At the DFT-r2SCAN level, a defect pair of a Ge dopant on an Al site and a Ge dopant on an Al site in alpha-aluminium oxide (charge state 0) (remark: such values missed their lab check, which had only other elements) shows an initial-state Al 2p binding-energy shift from the perfect crystal (mean over 2 atoms 2.8 Å from the defect's centre) of 0.00 eV and an initial-state Al 2p binding-energy shift from the perfect crystal (mean over 3 atoms 3.0 Å from the defect's centre) of -0.03 eV.

At the DFT-r2SCAN level, Ca on La's site in rhombohedral LaAlO3 (R-3c) (charge -1) (remark: such values missed their lab check, which had only other elements) shows an initial-state Al 2p binding-energy shift from the perfect crystal (mean over 4 atoms 3.3 Å from the defect's centre) of -0.13 eV.